First-principles data

* non-crystalline InGaZnO4, O atom (bonded to 1 In, 1 Ga and 2 Zn; 3.76 Å from the defect) at an O vacancy holding two H (charge +2; as one H on metal and a hydroxyl; the missing O was bonded to 2 In, 1 Ga and 1 Zn; nearest metals In at 2.0 Å, Zn at 2.1 Å, Ga at 2.3 Å, In at 2.8 Å and Zn at 3.2 Å): r²SCAN (remark: not checked against measurements; a learned potential made the glass; without the cell's charged background, about 0.2 eV higher per unit of positive charge; with the core hole its sign may differ) initial-state O 1s core-level binding energy shift relative to the O average in the defect-free film 0.32 eV, change in the atom's initial-state O 1s binding energy on introducing the defect 0.20 eV